Calculated properties

| Crystal | Space group | System | Functional | Result |
|---|---|---|---|---|
| beta-Ga2O3 | C2/m | Hf on Ga's site next to Zn on Ga's site, charge +1, spin 1/2, on the Ga site with 4 O at a mean 1.84 Å and the Ga site with 6 O at a mean 2.00 Å, about C1 symmetry, nucleus: Ga with 4 O at 1.81 to 1.90 Å, 1.9 Å from the atom with the most spin | HSE06 | CQ(⁶⁹Ga) 28.9 MHz; quadrupolar asymmetry parameter ηQ 0.72; spin density integrated over the atom's Voronoi cell -0.005 electrons; s contribution to the site's PAW-sphere spin magnetisation -0.004 electrons; local p-channel spin population (PAW-sphere projection) -0.008 electrons; atomic d spin population ρd (PAW sphere) 0.004 electrons |
| α-gallium mononitride | - | defect pair of nitrogen-site arsenic and gallium-site lithium (AsN–LiGa), charge -1, spin 1/2, about C3v symmetry, nucleus: Ga with 4 N at 1.90 to 1.97 Å and 1 Li at 2.64 Å, 4.64 Å from the atom with the most spin, mean of 3 alike | PBEsol on HSE06 geometries | CQ(⁶⁹Ga) -9.82 MHz; spin density integrated over the atom's Voronoi cell 0.007 electrons |